Calculated properties

formula, symmetry, system, functional, remark, result
Si, -, "N_i–Sb_Si complex, charge state 0", r2SCAN, such values missed their lab check; one k-point can split like atoms by about 0.3 eV; the frozen core may make Si's shifts 10 to 20% too large, "initial-state ΔEB(Si 2p), defective minus perfect crystal, for a single atom 4.4 Å from the defect centre (lower signed value of 2 site types there) -0.08 eV; initial-state ΔEB(Si 2p) w.r.t. perfect crystal (one atom at r = 4.4 Å from defect center, higher-valued of 2 site types at this r) 0.00 eV; initial-state contribution to the Si 2p XPS binding-energy shift from the pristine crystal, averaged over 2 atoms 4.8 Å from the defect centre -0.26 eV; Si 2p initial-state CLS (binding-energy scale, perfect-crystal reference) of one atom at a distance of 5.5 Å from the defect centre 0.01 eV"
"restructured hydroxylated hexagonal La2O3(0001) carrying OH, following ligand exchange of 5.0 OH nm⁻² for Cl", -, "reaction OH(surface) + 1/2 Cl2(g) → Cl(surface) + 1/2 O2(g) + 1/2 H2(g), lateral cell area of 1.20 nm²", HSE06//r²SCAN+rVV10, "not checked against measurements; a rebuilt layer, which a real surface needn't reach", "avg. reaction energy, zero to current coverage 0.71 eV"
Cl atom elimination from MoF2Cl upon gas-phase electron capture to leave the MoF2⁻ anion, -, -, CCSD(T)//ωB97X-D3(BJ), not checked against measurements; a ground state's spin is unsure, thermochemical threshold Eth(0 K) 2.69 eV
β-Si3N4(0001) with 6.0 OH/nm² and 6.0 NH/nm², -, "reaction O-H* + RuCp2 → O-Ru(C5H5)* + CpH (RuCp2 = bis(cyclopentadienyl)ruthenium), lateral cell area: 1.50 nm²", r²SCAN+rVV10, this method missed its lab check on barriers; the slab has a lower form, "ETS − EIS, with the adsorbed state as initial state (IS) 1.85 eV; TS energy relative to separated reactants 1.16 eV"
low-density a-InGaZnO4 (ρ = 4.75 g/cm³), -, "H atom (neighbours Zn at 1.74 Å (which has 3 O); nearest O at 2.33 and 2.54 Å) with the most spin in its sphere at interstitial H (charge 0; as H on metal; nearest metals Zn at 1.7 Å, In at 2.6 Å, In at 2.8 Å, In at 3.0 Å and Ga at 3.2 Å)", HSE06 on r²SCAN geometries, a learned potential made the glass; the structure isn't a minimum in HSE06; this form is never the stable one in HSE06, isotropic ¹H HFCC 1085 MHz; smallest-magnitude eigenvalue of the ¹H hyperfine matrix 1082 MHz; ¹H A-tensor principal value (middle by absolute value) 1086 MHz; largest-magnitude eigenvalue of the ¹H hyperfine matrix 1088 MHz
"NH adsorbed on Ir(111), with a quarter layer of O in fcc hollows (2×2)", -, "coverage 0.98 per nm², intact", RPBE, not checked against measurements, "adsorption energy, defined as E(adsorbate/surface) − E(surface) − E(free adsorbate) -3.71 eV"
near-interface oxygen vacancy in a-HfO2/a-SiO2, -, "depth in a-HfO2 = 0.3 Å, relative to interface 1", r2SCAN, one site in one model; a metastable level in HSE06; a lower structure may be missing; the same calculation in HSE06 missed its lab check, thermodynamic transition level ε(+2/+1) relative to the valence band maximum of amorphous HfO2 3.11 eV
free-standing (101) slab of polar orthorhombic (Pca21) HfO2 with 8 cation layers, -, "Ps along c, 1×2 surface mesh, O²⁻ added to and removed from the positive and negative faces respectively, 1 each per 73 Å² cell", r²SCAN+rVV10, not checked against measurements, mean cation Bader charge QB in cation layer 1 from the positively polarised surface 2.57 e; mean cation Bader charge QB in cation layer 2 from the positively polarised surface 2.64 e; mean cation Bader charge QB in cation layer 3 from the positively polarised surface 2.66 e; mean cation Bader charge QB in cation layer 4 from the positively polarised surface 2.66 e; mean cation Bader charge QB in cation layer 5 from the positively polarised surface 2.66 e; mean cation Bader charge QB in cation layer 6 from the positively polarised surface 2.66 e
gaseous RuH⁺, -, "quintet, cation of: ruthenium monohydride", PBE0-D3(BJ)//ωB97X-D3(BJ), "the singlet is spin-contaminated, so the true gap may differ much; a ground state's spin is unsure", ΔE(quintet → singlet) excluding zero-point energy 0.49 eV
polar orthorhombic (Pca21) Hf0.5Zr0.5O2 with Al on 6.25% of the cation sites and W on 3.12% of the cation sites, -, "stress-free, one quasi-random Zr15Hf14Al2WO64 cell, single domain, axis 1 the long one and 3 along the polarization as counted from fluorite", HSE06, not checked against measurements, piezoelectric tensor component e33 -2.04 C/m2; piezoelectric tensor component e31 -3.23 C/m2; piezoelectric tensor component e32 -1.87 C/m2; piezoelectric tensor component e15 -0.61 C/m2; piezoelectric tensor component e24 0.63 C/m2
H-terminated Si(110) except at the reaction site, -, "reaction SiH2Cl2(g) → SiH2Cl* + Cl* (dissociative adsorption; SiH2Cl goes to the Ge atom and Cl to the Si atom) at two bonded surface atoms (bare Si and bare Ge), 1.25 nm² slab cell", rev-vdW-DF2//r²SCAN+rVV10, r2SCAN+rVV10 missed its lab check on barriers, "surface reaction barrier from the adsorbed reactant, E_act 0.22 eV; transition state energy with respect to the isolated reactants -0.13 eV; activation energy for the back reaction 1.68 eV; ΔE‡_overall, largest rise from any state to a subsequent one 0.22 eV"
tetragonal TiAl, P4/mmm, "isolated [001] nanowire with a diameter of 0.78 nm, made, indices of the four-atom cell, 12 atoms per repeat, as Al6Ti6", r2SCAN, "this method missed its lab check on elements' work functions; magnetic here, unlike the bulk, perhaps spuriously; counted from a Fermi level inside its gap", Φ 3.40 eV
metathesis reaction CuCl + Si2H6 → CuH + SiH3SiH2Cl in the gas phase, -, -, ωB97M-V//ωB97X-D3(BJ), -, ratio of the Eckart tunneling-corrected to the uncorrected rate constant for the highest TS at 100 °C 1; ratio of the Eckart tunneling-corrected to the uncorrected rate constant for the highest TS at 200 °C 1; ratio of the Eckart tunneling-corrected to the uncorrected rate constant for the highest TS at 300 °C 1; ratio of the Eckart tunneling-corrected to the uncorrected rate constant for the highest TS at 400 °C 1
α-cristobalite SiO2(101) with 4.9 single silanols per nm², -, "surface O atom (bonded to Si, and to Hf of the adsorbate; 0.4 Å below the adsorbate-free surface's top heavy atom) beside the adsorbed product of the step O-Hf(C5H5)(NMe2)2* + O3 → O-Hf(NMe2)2(C5H5O3)* (earlier: HfCp(NMe2)3 binds at O-H and loses NMe2 as HNMe2), coverage 0.61 per nm²", r²SCAN+rVV10, the product may have lower forms, d_O-Si 1.60 angstrom; interatomic distance of the O-Hf bond (substrate to adsorbate) 1.97 angstrom
cubic BaBi3, Pm-3m, DFT-r2SCAN optimised crystal structure, PBEsol + Boltzmann transport with a constant mean free path, "not checked against measurements; without dispersion, so weakly bound layers or chains may lie too far apart; the lattice has imaginary phonons at 295 K in one or more functionals", "Δρ⊥/ρ0 (orbital, averaged over three axes, Bλ = 100 T·nm) 2.0 %; Δρ⊥/ρ0 (orbital, averaged over three axes, Bλ = 1000 T·nm) 45 %; three-axis-averaged longitudinal orbital magnetoresistance at Bλ = 100 T·nm 0.82 %; three-axis-averaged longitudinal orbital magnetoresistance at Bλ = 1000 T·nm 14 %"
hydroxylated α-Al2O3(0001) (15.3 bridging OH/nm²), -, "Al atom (in C2H6Al; bonded to 2 C, and to 2 O of the surface) of the adsorbed product of the step O-SiMe3* + AlMe3 → O-AlMe2* + SiMe4 (earlier: SiMe3(NMe2) binds at O-H and loses NMe2 as HNMe2), areal coverage of 0.73 per square nanometer", PBEsol ΔSCF on r²SCAN+rVV10 geometries, "its lab check passed, but had no case like this; the product may have lower forms", Al 2p3/2 chemical shift referenced to the substrate's own Al 2p3/2 line -0.15 eV
hexagonal Hf, P63/mmc, Mg_Hf at the (0001) I2 stacking fault, PBEsol on r²SCAN geometries, not checked against measurements, "E_seg at the site nearest the fault plane, negative for binding -0.143 eV"
single N atom adsorbed on Al(111), -, -, r²SCAN+rVV10, this method missed its lab check on barriers, minimum activation energy for surface diffusion by hopping 0.816 eV
thermally activated ALD of ruthenium on Ru(0001) using Ru(C5H5)(CO)2(CH3)/NH3/H2 cycles, -, "doses: 10 Pa for 2 s then 100 Pa for 10 s then 100 Pa for 10 s, with 5 s purges", a mean-field microkinetic model on rev-vdW-DF2 (worse than guessing on published processes), "this model missed its lab check; the model has no sink for the precursor's carbon, so any that stays limits growth; no growth of Ru, with solid C favoured; that may be false, as this functional puts deposition too far uphill; not yet steady", net Ru growth per cycle at 100 °C 0.0054 atoms/nm²
HCOOH on clean NiAl(110), -, 1.08 intact molecules per nm², r²SCAN+rVV10, -, adsorbate net charge from Bader analysis -1.21 e; work function shift upon adsorption -0.37 eV
aqueous cleavage of the Sb-O bond of Sb(OH)2-OSb(OH)2 (a cluster model of the native oxide of a III-V compound of Sb) by F⁻, -, "plus 3 explicit H2O, etchant conc. 1 M, proceeding associatively", LC-ωPBE-D3(BJ)/SMD//B3LYP-D4, this method missed its lab check; the change with temperature is unreliable, log10 of the Eyring rate constant per bond (s⁻¹) at 80 °C and 1 M etchant 0.8
Ga2O3 in the amorphous state, -, "Ga atom (neighbours O at 1.90, 1.92, 1.95 and 1.98 Å; H at 1.57 Å; nearest metal Ga at 2.83 Å; 1.57 Å from the defect) at interstitial H (charge -1; as H on metal; nearest metals Ga at 1.6 Å, Ga at 2.3 Å, Ga at 2.6 Å, Ga at 2.7 Å and Ga at 3.1 Å)", r2SCAN, such values missed their lab check; a learned potential made the glass; usually not the lowest form at this charge; includes a lasting rearrangement of the glass, ⁷¹Ga quadrupolar coupling constant C_Q -25.7 MHz; electric-field-gradient (EFG) asymmetry η 0.72
reaction ring-C6* → chain-C6* on Si-terminated PtSi(011) (axes b < a < c), -, "chain-C6: a chain of bare carbon atoms, ring-C6: a ring of bare carbon atoms", optB88-vdW//rev-vdW-DF2, not checked against measurements, energy of reaction with all species adsorbed separately -1.18 eV
"reaction [CdF(H2O)5]⁺ (octahedral, singlet) → [CdF(H2O)4]⁺ (trigonal bipyramidal, singlet) in water", -, water gained or lost referenced to the liquid, ωB97M-V/SMD//B3LYP-D4 with no outer waters, not checked against measurements, ΔG°(25 °C) 5.7 kJ mol⁻¹